First-principles data

Crystal & Symmetry & Case & Method & Electronic DOS in a window of about ±0.2 eV centered on the Fermi energy [states/eV per atom] \\
\hline
Lu-Au compound LuAu₃ & - & (100) slab, about 7 Å thick, with Pd for the outermost Au & DFT (r2SCAN) & 0.369 \\
Ti-Nb-Mo compound TiNb₂Mo & Fm-3m & (110) facet, 4.5 Å film & SG4 & 1.440 \\